Calculated properties

crystal, space group, case, method, remark, result
tetragonal HfPd6Cd, #123, in the unit cell of HfPd6In, r2SCAN+SOC, -, density of states within about 0.2 eV of the Fermi level 0.658 states/eV per atom
monoclinic InGa2AlN2As2, #6, in the unit cell of InGa2AlN2P2, HISS, -, density of states within about 0.2 eV of the Fermi level 0.053 states/eV per atom
Ba2GeO4, Fddd, -, DFT (r2SCAN), -, energy of formation -2.66 eV/atom
cubic MgZnZr6O2, #225, -, DFT (PBEsol), -, bulk modulus 135 GPa
trigonal Ir7Rh2, #162, -, hybrid DFT (HSE06), -, volume 13.9 Å³/atom
monoclinic CrCuTe4, #10, in the unit cell of CrAuTe4, optPBE-vdW, -, density of states within about 0.2 eV of the Fermi level 0.385 states/eV per atom; spin polarisation near the Fermi level -25.50 %; largest spin moment on one atom 2.901 μB
rhombohedral iridium (Ir), #166, -, vdW-DF-C09, -, density of states within about 0.2 eV of the Fermi level 1.080 states/eV per atom; mean Fermi velocity 5.349 10⁵ m/s
MgAg2SiTe4, I-42m, -, DFT (PBEsol), doubtful, mean electronic relative permittivity 9.947; mean lattice thermal conductivity at 300 K 1.247 W/(m K); lattice thermal conductivity across the c axis at 300 K 1.350 W/(m K); lattice thermal conductivity along the c axis at 300 K 1.042 W/(m K); mean lattice thermal conductivity at 300 K with a single isotope of each element 1.265 W/(m K); long-wavelength refractive index (mean over directions) 3.154